First-principles data

IrAgZnGa in F-43m, No. 216 / DFT-LDA / average volume per atom 14.0 Å³ per atom
zinc blende beryllium sulphide in F-43m, No. 216, +1% (001) biaxial strain / HSE06 hybrid DFT / average volume per atom 14.4 Å³ per atom